Computed values

Q: What does WC give for a neutral Pd-on-Au antisite (next to 5 Au and 5 Zr) in Zr2PdAu3 (P4mm) (24-atom cell)?
A: The N(E) within ~0.4 eV of EF is 0.441 states/eV per atom.